First-principles data

r²SCAN gives BaMgCo$_{2}$O$_{6}$ (P$\bar{1}$) a density of 4.75 g/cm^3, a decomposition energy (negative if stable) of 99 meV atom⁻¹ and an E$_{coh}$ per atom of 4.90 eV per atom. r2SCAN+U predicts that InVO$_{3}$ (Cc) has a density of 6.26 g/cm^3 and a decomposition energy (negative if stable) of 46 meV atom⁻¹.